DFT results

CrB-type NiB, structure optimized with r2SCAN, axes chosen so that b > c > a by r2SCAN + Boltzmann transport with a constant relaxation time (remark: this method missed its lab check on Hall coefficients for a constant mean free path) => 295 K ordinary Hall coeff. (low field, B along a, − for electrons, + for holes) 0.486 ×10⁻¹⁰ m³/C, initial slope dρ_H/dB of the ordinary Hall resistivity for B ∥ b at 295 K (negative if electron-like) 3.20 ×10⁻¹⁰ m³/C, normal Hall coefficient at 295 K in a weak magnetic field parallel to c (negative for n-type conduction) 1.68 ×10⁻¹⁰ m³/C, ordinary Hall effect (OHE) coefficient averaged over orientations at 295 K (weak field, negative for electrons) 1.79 ×10⁻¹⁰ m³/C
chlorine-passivated Si0.5Ge0.5(100)-(2×1) surface with a single Cl on every dimer atom, reaction Cl* + Si2H6 → SiH3* + SiH3Cl, 1.22 nm² supercell by HSE06-D3(BJ)//r2SCAN+rVV10 (remark: r2SCAN+rVV10 missed its lab check on barriers; a lower, reacted state exists; one random arrangement of the alloy) => E_TS − E_IS, with the adsorbed state as initial state (IS) 1.81 eV
4H-SiC, substitutional Se impurity at the C site, at the h site of C, total magnetic moment 1 μ_B for q = +1 and 0 μ_B for q = 0 by HSE06 hybrid DFT (remark: such values missed their lab check) => emission bandwidth at 0 K for hole capture by a center of charge 0 0.47 eV
wurtzite GaN with 16.7% Y on the cation sublattice, (0001) layer under equibiaxial strain of -3%, one Ga40Y8N48 special quasi-random cell, domain-wall-free polarity inversion through the h-BN-like layered structure by HSE06 on r2SCAN+rVV10 geometries => calculated E_gap (at the transition state) 2.5 eV
the gas-phase ion-pair formation e⁻ + SnCl2(NEt2) → SnCl2⁻ + NEt2⁺ (rearranged) + e⁻ by B2GP-PLYP-D3(BJ)//ωB97X-D3(BJ) (remark: not checked against measurements) => thermodynamic threshold energy at 0 K 4.59 eV
rutile TiO2 with 3 Sc for Ti and 1 interstitial Sc in 12 formula units, lowest arrangement found, stress-free, space group P1, the ideal rutile cell's axes a ≤ b by DFT-LDA (remark: the same calculation in PBEsol on the r2SCAN+rVV10 structure missed its lab check; the rutile cell can't hold a distortion that may lower it) => optical dielectric constant ε_opt (E ∥ a) 5.85, b-axis optical permittivity 6.21, cc component of the high-frequency dielectric tensor ε_∞ 6.73
NiAl intermetallic [Pm-3m, #221], isolated [100] wire in vacuum, 0.91 nm in diameter,, 16 atoms/cell, cell formula Al8Ni8 by RPBE on rescaled r2SCAN geometries (remark: functionals differ widely on its moments) => electronic density of states at the Fermi energy, N(E_F) 0.911 states/(eV atom)
amorphous InGaZnO4 generated with a cooling rate of 270 K/ps, O atom (bonded to 1 In and 3 Ga; 3.72 Å from the defect) at interstitial H (charge +1; as a hydroxyl; nearest metals Ga at 2.4 Å, Zn at 2.5 Å, Zn at 2.6 Å, In at 2.9 Å and Zn at 2.9 Å) by LAK on r2SCAN geometries (remark: such values missed their lab check; a learned potential made the glass; includes a lasting rearrangement of the glass) => oxygen-17 quadrupolar coupling C_Q -2.55 MHz
gas-phase dissociative ionization e⁻ + ZnCpMe → ZnCp⁺ + CH3 + 2 e⁻ by r2SCAN-D4//ωB97X-D3(BJ) (remark: not checked against measurements) => thermodynamic threshold energy at 0 K 10.59 eV
one HCl molecule on free-standing monolayer h-BN with a ten-atom hole (two fused rings) whose 8 rim atoms each carry one H, the relaxed defect's two sides differ, and one is called the upper by r2SCAN+rVV10 => ΔZPE at the permeation transition state relative to the gas phase 0.043 eV
reaction Ru(CH2CHCH2)2(cod)* → Ru(CH2CHCH2)2* + cod* on Ru(0001), cod: 1,5-cyclooctadiene by RPBE//rev-vdW-DF2 (remark: it probably has a faster way to split; only an estimate, as no saddle converged; the reactant is unbound in this method, so this means little) => transition-state energy relative to the adsorbed reactant 1.81 eV
charge-compensated Y/Ti co-doped polar orthorhombic Hf0.5Zr0.5O2 (Pca2_1) with Y on 12.5% and Ti on 6.25% of cation sites and vacancies on 3.12% of O sites, 0 GPa, one Hf13Zr13Y4Ti2O62 quasirandom supercell, spatially uniform +P to −P switching, cross-plane oxygen motion through Pbcm by DFT (PBEsol) (remark: the same calculation in r2SCAN+rVV10 missed its lab check; real films switch at far lower fields) => intrinsic coercive field for forward switching, from the steepest slope of the energy path 15.7 MV/cm, theoretical intrinsic coercivity from the steepest slope of the polarization-reversal path, backward 21.8 MV/cm
unmodified molybdenum (110), ordered monolayer of the carboxylic acid C5H10O2 (R-COOH → RCOO* + ½ H2, R = butyl), Γ = 3.58 molecules nm⁻², 1/cell by rev-vdW-DF2 (remark: this kind of calculation missed its lab check; such changes were mostly too negative; a carboxylate has bent over, and binds through its carbon too) => overlayer-induced change in work function ΔW -0.94 eV
isolated zirconium atom on a free-standing hexagonal BN monolayer with a single nitrogen vacancy, relaxed adsorption configuration, approached from below by r2SCAN+rVV10 => electrons lost by Zr according to Bader charge analysis 0.93 e, atomic moment of zirconium by Hirshfeld analysis 0.68 Bohr magnetons, total magnetisation 1 Bohr magnetons, closest Zr–B distance 2.28 angstrom
elementary step Al(CH3CH(CH2)CH3)(CH3)* → Al(CH3)* + CH3CH(CH2)CH3* over γ-TiAl(110) with Al termination by optB88-vdW//rev-vdW-DF2 (remark: this method puts whole depositions too far uphill) => ΔE_rxn (species adsorbed separately) -0.08 eV
the aqueous equilibrium [Hf(OH)(H2O)7]³⁺ ⇌ [Hf(OH)2(H2O)6]²⁺ + H⁺ by DLPNO-CCSD(T)/CBS//B3LYP-D4 plus ωB97M-V/SMD solvation with no outer waters and a literature proton hydration energy (remark: the same calculation in ωB97M-V/SMD missed its lab check; the method's mean absolute error on like measurements is 4.4 log units) => negative base-10 logarithm of the acid dissociation constant at 25 °C -1.3
gaseous HiPr-amd⁺, doublet, cation of: N,N'-diisopropylacetamidine by ωB97X-D3(BJ) => zero point energy (ZPE) 6.978 eV
short-circuited SrRuO3/BaTiO3/SrRuO3 (001) capacitor with a tetragonal P4mm film and SrO-terminated electrodes, 9 cation planes thick, ending in TiO2, cubic perovskite SrRuO3 strained to fit the film, abrupt single-domain model, polarity named as it started by PBEsol on r2SCAN+rVV10 geometries (remark: the same calculation in HSE06 missed its lab check; the film is so thin that its interfaces distort its middle; the film lost most of its polarization as it relaxed) => conduction-band offset from the electrode Fermi level (P away from the interface) 0.54 eV, E_C − E_F at the interface that the polarisation points towards 0.46 eV, p-type Schottky barrier with polarisation pointing away from the interface 1.23 eV, hole barrier height for polarization directed toward the interface 1.31 eV
the reaction SiCl3I* → SiCl2I* + Cl* on Si-terminated Mo3Si(110) by rev-vdW-DF2 (remark: DFT didn't follow the whole path) => transition-state Si–Cl bond length for the bond being broken 2.12 angstrom, imaginary frequency of the transition state (magnitude, rigid slab) 70 cm^-1, net adsorbate charge at the transition state from Bader analysis -0.21 e, zero-point vibrational energy correction to the forward reaction barrier -0.02 eV
Rh(111) (clean surface), C atom (bonded to 3 H and N) of intact adsorbed MeNH2, adsorbed at a surface density of 1.01 × 10¹⁴ per cm² by r2SCAN ΔSCF on r2SCAN+rVV10 geometries (remark: its lab check passed, but had no case like this) => Fermi-referenced C 1s XPS binding energy calibrated to a single measured peak 285.73 eV
polar orthorhombic (Pca21) HfO2 with Sc on 6.25% of the cation sites and compensating vacancies on 1.56% of the O sites, stress-free, one quasi-random Hf30Sc2O63 cell, uniform polarization reversal through the tetragonal structure by HSE06 on r2SCAN+rVV10 geometries (remark: not checked against measurements) => polarization switching barrier 62.7 meV per formula unit
CH3CNCH3 on Cu(111) by rev-vdW-DF2 => nearest surface Cu distance from adsorbate C 1.98 angstrom, nearest surface Cu distance from adsorbate N 1.98 angstrom, C–C bond length in the adsorbate 1.50 angstrom, longest C-N bond length in the adsorbate 1.46 angstrom
monoclinic HfO2(010) between TiN(001) electrodes, O atom (bonded to 3 Hf at 2.06 to 2.25 Å and 1 La at 2.38 Å; bonded to the added La; 4.4 Å into the monoclinic HfO2(010) from the electrode's outer plane) at La on Hf's site (2.8 Å into the monoclinic HfO2(010) from the electrode's outer plane) in a stack by r2SCAN ΔSCF (remark: atoms' shifts narrowly missed their lab check; one small model of the interface; the stack has a lower, rebuilt form; the oxide's binding energies are probably too high) => XPS binding energy of O 1s with respect to the Fermi level, calibrated to a single experimental line 531.24 eV
a-In–Ga–Zn–O with cation ratio In:Ga:Zn = 5:1:6, In atom (neighbours O at 2.15, 2.15, 2.17, 2.20, 2.20 and 2.31 Å; nearest metal In at 3.13 Å; 5.35 Å from the defect) at an O vacancy (charge +1; the missing O was bonded to 1 In and 2 Zn; nearest metals Zn at 1.9 Å, Zn at 1.9 Å, In at 2.3 Å, Zn at 2.8 Å and Zn at 3.1 Å) by r2SCAN meta-GGA (remark: not checked against measurements; a learned potential made the glass; it may ionize in a larger cell; this method's Ga and In couplings were 30 to 70% too small in two measured radicals; the isotropic part lacks core polarization; this form is never the stable one in HSE06) => ¹¹⁵In isotropic hyperfine coupling constant 110 MHz, ¹¹⁵In hyperfine coupling tensor principal component (smallest in magnitude) 108 MHz, ¹¹⁵In hyperfine coupling tensor principal component (intermediate in magnitude) 108 MHz, principal value of A(¹¹⁵In) with the largest magnitude 115 MHz
α-Al2O3 [R-3c, #167], O-site vacancy paired with a substitutional N impurity at the O site, lowest-energy configuration for each charge state by DD-r2SCAN (remark: not checked against measurements) => ε(0/1-) − E_v 5.86 eV, pressure coefficient of the (0/-1) transition level relative to the valence band maximum -5 meV/GPa, pressure coefficient of the (0/-1) transition level relative to the conduction band, as depth below the CBM 55 meV/GPa
the gas-phase oxidative addition Ru(C2H5)Cp(CO) + H2 → RuH2(C2H5)Cp(CO) by PBE0-D3(BJ) on a saddle from the learned potential OrbMol-v2 (remark: not checked against measurements; DFT didn't confirm this saddle) => zero-point-exclusive TS energy relative to the reactants at infinite separation (S = 0 path, elementary step 2 of 2) -54.3 kJ/mol
(111) surface of silicon with every outermost atom terminated by a single hydrogen atom, etch step (*Si)Ge(OH)3 + HF(g) → *SiH + GeF(OH)3(g) (HF breaking the last Ge-Si back bond), 1.15 nm² surface cell by r2SCAN+rVV10 => Ge-F distance at the transition state (a bond that the reaction forms) 2.10 Å, Si-H distance at the transition state (a bond that the reaction forms) 1.73 Å, fluorine–hydrogen separation in the transition state for the bond that breaks 1.35 angstrom, germanium–silicon separation in the transition state for the bond that breaks 2.74 angstrom, lower bound on the magnitude of the TS imaginary frequency 924 cm^-1
H2O(ads) → OH(ads) + H(ads) on RuAl(100) (Al termination, O precoverage 20.5 nm⁻²), surface cell area 1.07 nm² by harmonic transition-state theory on RPBE//rev-vdW-DF2 (remark: the layer has a lower arrangement that the search missed; the barrier may be too high, as the path starts above the reactants' lowest state; the surface itself rearranges; the layer rearranges into a higher form than its reference, and a lower one may exist; may include a further rebuilding of the surface) => log10 of the reactive uptake coefficient at 300 °C, excluding site blocking by the layer -16.0
CHOH(a) → COH(a) + H(a) on the Si-terminated (111) face of NiSi2 by harmonic transition-state theory on optB88-vdW//rev-vdW-DF2 (remark: the same calculation in rev-vdW-DF2 missed its lab check on barriers) => log10 of the rate constant of the forward reaction in s⁻¹ at 200 °C -1.1, log10 of the rate constant of the forward reaction in s⁻¹ at 300 °C 1.4, log10 of the rate constant of the forward reaction in s⁻¹ at 400 °C 3.1, log10(k_rev/s⁻¹) at 300 °C, per site at unit coverages 5.8
reaction GeS2⁺(g) → GeS⁺(g) + S(g) by ωB97M-V//ωB97X-D3(BJ) (remark: not checked against measurements) => reaction energy for dissociation at 0 K 2.45 eV
ZnO (zinc oxide), Zn-site vacancy, μ_tot(q = -1) = 1 μB, μ_tot(q = -2) = 0 μB by DD-r2SCAN (remark: the carrier changes its orbital on the way; such barriers missed their lab check, and real ones can be far lower) => height of the crossing point above the initial-state minimum in the configuration coordinate diagram, electron capture at q = -1 0.13 eV, activation barrier for capture of an electron at charge -1, Marcus model 0.22 eV, activation barrier for capture of a hole at charge -2, Marcus model 0.16 eV
O vacancy near the amorphous HfO2/amorphous In3GaZn2O8 interface, 6.4 Å into the amorphous In3GaZn2O8 from interface 1, total charge +2, reaction: H in the O vacancy + H on a nearby anion → the vacancy + H2 by HSE06 + transition-state theory with a kT/h prefactor (remark: one path at one site in one model; not checked against measurements) => log10 of the reverse-reaction rate per second with zero-point vibrational energy correction, 125 °C 3.8, log10 of the reverse-reaction rate per second with zero-point vibrational energy correction, 400 °C 7.8